First-principles data

Crystal, Space group, System, Method, Remark, Formation energy E_f [eV]
SnPbSe2, P4/mmm, "neutral antisite Se on the Pb sublattice, 32-atom cell, from the pure elements", DFT (PBEsol), -, 2.35
TaSiC2, P3m1, "neutral Si-on-Ta antisite (site 3 of 3), 36-atom cell, from the pure elements", DFT (PBE), -, 0.42
CoNiSi2, Pmn21, "neutral Ni-on-Si antisite (site 1 of 2), under -1.5% of biaxial strain in the (100) plane (on the ordered crystal's own axes), 32-atom cell, from the pure elements", MACE-MPA-0 (machine-learned potential), -, 1.95
beta-GaSe, P6_3/mmc, "neutral Cu interstitial, 32-atom cell, Ga-rich", PBE+D3, doubtful: it includes the strain energy of another functional's geometry, 2.14
CdZn2S3, P3m1, "neutral Cd vacancy, 24-atom cell, from the pure elements", DFT (r2SCAN), -, 3.95
TaPbS2, P63/mmc, "neutral Ta-on-Pb antisite, 32-atom cell, from the pure elements", PET-MAD-S 1.6 (machine-learned potential), -, 3.02
rock-salt TiN, Fm-3m, "neutral O interstitial, 32-atom cell, N-rich", DFT (PBE), -, 2.38
ordered Ge0.875Sn0.125, Pmn2_1, "neutral Ge vacancy (site 1 of 7), 32-atom cell, Ge-rich", MACE-MPA-0 (machine-learned potential), -, 1.25
cuprite (Cu2O), -, "neutral O vacancy, 24-atom cell, O-rich", DFT (PBEsol), -, 2.19
Ta2O5, Cmmm, "neutral O vacancy (site 1 of 3), 28-atom cell, Ta-rich", DFT (PBEsol), -, 1.83
ordered GaAs0.8Sb0.2, Cm, "neutral As vacancy (site 4 of 4), 30-atom cell, from the pure elements", SevenNet-0 (machine-learned potential), -, 2.61
NbMoS2Se2, P3m1, "neutral S vacancy (next to 3 Mo), 24-atom cell, from the pure elements", PBE+D3(BJ), -, 3.64
CeCo2Si2, I4/mmm, "neutral Ce vacancy, 25-atom cell, from the pure elements", MACE-MPA-0 (machine-learned potential), -, 4.27
ordered In0.125Ga0.875Se, P3m1, "neutral Se vacancy (site 1 of 8), 48-atom cell, from the pure elements", PBE+D3, doubtful: it includes the strain energy of another functional's geometry, 2.88
ordered Li2Se0.25S0.75, Pm-3m, "neutral antisite Li on the Se sublattice, 48-atom cell, from the pure elements", PBE+D3(BJ), doubtful: it includes the strain energy of another functional's geometry, 6.59
Sc2InAlN4, P2/m, "neutral In vacancy, 32-atom cell, from the pure elements", DFT (r2SCAN), -, 5.10
ordered In0.5Al0.5Sb, P3m1, "neutral Sb vacancy (next to 1 Al and 3 In), 36-atom cell, from the pure elements", optB88-vdW, doubtful: it includes the strain energy of another functional's geometry, 1.41
MgZn2O3, Cmc21, "neutral Zn-on-Mg antisite, 24-atom cell, from the pure elements", MACE-MPA-0+D3(BJ) (machine-learned potential), -, 2.57
ordered Mg0.5Zn0.5O, R-3m, "neutral Mg vacancy, 28-atom cell, from the pure elements", DFT (PBE), -, 6.97
NaLiTa2O4, P-3m1, "neutral antisite Na on the Ta sublattice, under -0.8% of biaxial strain in the (0001) plane, 32-atom cell, from the pure elements", DFT (r2SCAN), doubtful: it includes the strain energy of another functional's geometry, 2.62
CsRb3H4, Pm-3m, "neutral H vacancy (next to 2 Cs and 4 Rb), 32-atom cell, from the pure elements", DFT (PBEsol), -, 0.87
ordered NaCl0.5Br0.5, R-3m, "neutral antisite Cl on the Br sublattice, 28-atom cell, from the pure elements", DFT-LDA, -, -0.33
Si2GeO6, C2, "neutral Si vacancy, 36-atom cell, from the pure elements", DFT (PBE), -, 15.36
BaPbZr2O6, Pmm2, "neutral O vacancy (2-fold site), 30-atom cell, from the pure elements", DFT (r2SCAN), doubtful: it includes the strain energy of another functional's geometry, 5.49
ordered ZnS0.5Se0.5, P-4m2, "neutral S vacancy, 32-atom cell, from the pure elements", PBE+D3(BJ), doubtful: it includes the strain energy of another functional's geometry, 3.80
ordered Ge0.25Si0.75O2, C2/m, "neutral O vacancy (site 1 of 3), 36-atom cell, from the pure elements", DFT (PBEsol), -, 5.40
TaWCo3Cu, R3m, "neutral Co-on-Ta antisite, 24-atom cell, from the pure elements", DFT-LDA, -, 1.16
InGaAsSb, Pm, "neutral In vacancy (site 3 of 3), 24-atom cell, from the pure elements", PBE+D4, doubtful: it includes the strain energy of another functional's geometry, 2.09
Al2B4PN5, C222, "neutral O interstitial, 24-atom cell, from the pure elements", DFT (PBEsol), -, 0.52
Hf2N2ClBr, R3m, "neutral Hf vacancy (site 2 of 2), 24-atom cell, from the pure elements", SevenNet-0+D3(BJ) (machine-learned potential), -, 11.35
Na2ZnS2, Ibam, "neutral antisite Zn on the Na sublattice, 30-atom cell, from the pure elements", DFT (r2SCAN), doubtful: it includes the strain energy of another functional's geometry, 3.10
FeCuIr4Se8, F-43m, "neutral Fe-on-Ir antisite, 28-atom cell, from the pure elements", DFT-LDA, not the ground state; doubtful: it includes the strain energy of another functional's geometry, 0.24